Simulation summary

Mg3HfPd12 (space group P4/mmm) | r2SCAN | unscreened Drude plasma energy: 4.32 eV | minimum unscreened plasma energy over polarizations: 3.73 eV | αs (opaque sample): 38 % | visible light transmittance of a 10 nm film: 19 % | hyperbolic bandwidth: 0.00 eV | average interband contribution to Im(ε) in the 800–2500 nm range: 34
BiIn4Te3 (space group I4/mmm) | r²SCAN+rVV10 | stiffness matrix element C11: 95.5 GPa | stiffness matrix element C12: 27.2 GPa | stiffness matrix element C13: 28.0 GPa | stiffness matrix element C33: 96.8 GPa | stiffness matrix element C44: 16.5 GPa | stiffness matrix element C66: 17.0 GPa